Within Boltzmann equation in r2SCAN, Si2Se (Ama2) (temperature: 300, grain: 20) is found to have a mean lattice thermal conductivity at 300 K by the Boltzmann equation in r2SCAN of 14.43 W/(m K), a lattice thermal conductivity in its worst direction at 300 K by the Boltzmann equation in r2SCAN of 13.20 W/(m K), a ratio of the best direction's lattice thermal conductivity to the worst's at 300 K by the Boltzmann equation in r2SCAN of 1.19, a mean width of the phonons, as a share of their frequency, at 300 K by the Boltzmann equation in r2SCAN of 0.78 %, a share of the lattice thermal conductivity that is tunnelling between modes at 300 K by the Boltzmann equation in r2SCAN of 0.52 % and a mean lattice thermal conductivity in r2SCAN at 300 K in grains of 20 nm of 4.72 W/(m K).